crystal & system & method & remark & result \\
\hline
a-Si$_{2}$N$_{2}$O & reaction Si-N + H2S → Si-SH + H-N of one molecule with one Si-N bond, at one 1.72 Å bond picked for a low transition state, with the attacked Si bonded to 1 O and 3 N, and the leaving N to 3 Si at angles of 87° and 122° to the bond, at the transition state & r2SCAN+rVV10 & a learned potential made the glass; the attacked bond doesn't fully break & QTAIM charge of the attacked Si center 3.08 e; Bader charge q(N) of the leaving atom -2.10 e; Bader effective charge of the S atom originating from the molecule -0.51 e; AIM charge on the hydrogen atom being transferred 0.46 e \\
porous organosilicate glass (SiCOH) with two methyl groups to three Si (modelled as Si27C18O45H54) & reaction Si-O + H2S → Si-SH + H-O of one molecule with one Si-O bond, at one 1.61 Å bond picked as typical, with the attacked Si bonded to 4 O, and the leaving O to 2 Si at an angle of 149° to the bond, at the transition state & r2SCAN+rVV10 & the glass is a bond-switching model & QTAIM charge of the attacked Si center 3.14 e; Bader charge q(O) of the leaving atom -1.54 e; Bader effective charge of the S atom originating from the molecule -0.48 e; AIM charge on the hydrogen atom being transferred 0.55 e \\
a-Zn$_{2}$SiO$_{4}$ & reaction Si-O + HCl → Si-Cl + H-O of one molecule with one Si-O bond, at one 1.61 Å bond picked for a low transition state, with the attacked Si bonded to 4 O, and the leaving O to 1 Si and 2 Zn at angles of 100° and 163° to the bond, before the molecule comes & r2SCAN+rVV10 & a learned potential made the glass & QTAIM charge of the attacked Si center 3.22 e; Bader charge q(O) of the leaving atom -1.50 e \\
a-HfSiO$_{4}$ & reaction Si-O + HCl → Si-Cl + H-O of one molecule with one Si-O bond, at one 1.62 Å bond picked as typical, with the attacked Si bonded to 4 O, and the leaving O to 2 Si at an angle of 138° to the bond, in the product & r2SCAN+rVV10 & a learned potential made the glass; other bonds change too; the attacked bond doesn't fully break & QTAIM charge of the attacked Si center 3.19 e; Bader charge q(O) of the leaving atom -1.49 e; Bader effective charge of the Cl atom originating from the molecule -0.76 e; AIM charge on the hydrogen atom being transferred 0.67 e \\
H-containing amorphous SiOCN (11 at.% H, simulated as Si$_{40}$O$_{40}$N$_{18}$C$_{10}$H$_{14}$) & reaction Si-C + HCl → Si-Cl + H-C of one molecule with one Si-C bond, at one 1.98 Å bond picked for a low transition state, with the attacked Si bonded to 3 O and 1 C, and the leaving C to 2 H and 2 Si at angles of 101°, 102° and 140° to the bond, with the molecule beside it, before it reacts & r2SCAN+rVV10 & the glass is a bond-switching model & QTAIM charge of the attacked Si center 3.09 e; Bader charge q(C) of the leaving atom -1.33 e; Bader effective charge of the Cl atom originating from the molecule -0.36 e; AIM charge on the hydrogen atom being transferred 0.35 e \\
BSG oxide with a 4:15 B-to-Si atomic ratio (simulation cell Si$_{30}$B$_{8}$O$_{72}$) & reaction Si-O + H2 → Si-H + H-O of one molecule with one Si-O bond, at one 1.62 Å bond picked as typical, with the attacked Si bonded to 4 O, and the leaving O to 2 Si at an angle of 136° to the bond, in the product & r2SCAN+rVV10 & the glass is a bond-switching model & QTAIM charge of the attacked Si center 3.13 e; Bader charge q(O) of the leaving atom -1.47 e; Bader charge of the molecule-derived attacking H -0.65 e; AIM charge on the hydrogen atom being transferred 0.65 e \\